When Ta4W18AsP (P4mm) is calculated with DFT-r2SCAN, the elastic shear modulus is 143 GPa and the modulus of elasticity is 364 GPa.
When cubic PtSSi (P2<sub>1</sub>3, no. 198) is calculated with DFT-PBEsol, the elastic shear modulus is 89 GPa and the modulus of elasticity is 228 GPa.
When tetragonal Cu<sub>18</sub>Ni<sub>4</sub>Te<sub>15</sub> (P4mm, no. 99) is calculated with DFT-r2SCAN, the elastic shear modulus is 16 GPa and the modulus of elasticity is 42 GPa.
When Be2BPN4 (I-42m) is calculated with DFT-r2SCAN, the elastic shear modulus is 241 GPa and the modulus of elasticity is 562 GPa.